Calculated properties

| Formula | Case | Functional | Remark | Effective coordination number in cation layer 1 (counted from the polarization's positive face) | Effective coordination number in cation layer 2 (counted from the polarization's positive face) |
|---|---|---|---|---|---|
| freestanding Hf$_{0.5}$Zr$_{0.5}$O$_{2}$ membrane with (100) faces and 2 cation layers, derived from the polar oIII polymorph (Pca2_1) | spontaneous polarization along c, Hf/Zr/Hf/Zr plane sequence, top and bottom surfaces each with 2 H$_{2}$O added per 26 Å² | r2SCAN+rVV10 | not checked against measurements | 6.5 | 6.4 |